crystal	case	functional	remark	mean size of the quadrupole coupling C_Q of ¹⁷O (over all) [MHz]	mean size of the quadrupole coupling C_Q of ¹⁷O (over the 79 bonded to 3 metals) [MHz]	mean size of the quadrupole coupling C_Q of ¹⁷O (over the 27 bonded to 4 metals) [MHz]
amorphous In-Ga oxide (In:Ga = 1:2)	108 O atoms, defect-free, quenched sample 4	r²SCAN with semicore states	such values missed their lab check; a learned potential made the glass	4.51	5.16	2.51